Crystal & Symmetry & Method & Result \\
\hline
AcFeO$_3$ & Pm$\bar{3}$m & HSE06 & computed minimum direct band gap 3.84 eV \\
KTiO$_2$(OH)·H$_2$O & P1 & HSE06 & computed minimum direct band gap 5.63 eV; density 2.26 g/cc; decomposition energy (negative if stable) 27 meV/atom \\